* Rb2FeTiO4 (space group I-4): r²SCAN+U energy of formation -2.3 eV per atom
* LiTiP2S6 (space group P312): r²SCAN+rVV10 largest atomic moment 0.75 μB, magnetisation 0.00 T, lead of parallel spins over the best other order -1 meV per magnetic atom
* In1 La1 Zn1 (space group P6_3/mmc, no. 194): r2SCAN density 6.78 g/cm³, cohesive energy 3.16 eV/atom, states at Fermi level 0.36 per eV per atom
* Co3 Fe1 S8 (space group R-3, no. 148): r2SCAN largest atomic moment 1.06 μB, magnetisation 0.21 T, size of the spin polarisation at Fermi level 100 %, lead of parallel spins over the best other order 49 meV per magnetic atom
* Cr1 Si1 Zr1 (space group Pnma, no. 62): r2SCAN largest atomic moment 2.72 μB, magnetisation 0.00 T, size of the spin polarisation at Fermi level 0.0 %, lead of parallel spins over the best other order -217 meV per magnetic atom
* Cs1 Cu1 Hf1 S3 (space group Cmcm, no. 63): r²SCAN+rVV10 volume 23 Å³ per atom
* Cr1 Mn2 S6 Ti1 (space group C2, no. 5): r2SCAN density 3.63 g/cm³, energy above competing phases 37 meV/atom, cohesive energy 4.38 eV/atom
* Ir1 Mn1 P1 (space group F-43m, no. 216): r2SCAN calculated band gap 0.0 eV